Calculated properties

The complex formed by beryllium incorporated on the gallium sublattice and boron incorporated on the gallium sublattice in GaN (charge 0, Cs symmetry, local vibrational mode: the 11th highest of 11, in a phonon gap) was studied in DFT-r2SCAN (remark: its lab check passed, but had no case like this), where its harmonic vibrational frequency shift on substituting ¹⁰B for the defect's ¹¹B equals 1.5 cm-1 and its ν_harm(¹⁵N) − ν_harm(¹⁴N) for substitution of one N at a distance of 1.60 Å from the defect B equals -6.5 cm-1.